DFT results

Compound & Space group & Method & Calculated direct band gap [eV] & Calculated band-gap energy (incl. SOC) [eV] \\
\hline
BaHgGeTe4 & Ama2, no. 40 & HSE06 & 1.14 & 0.90 \\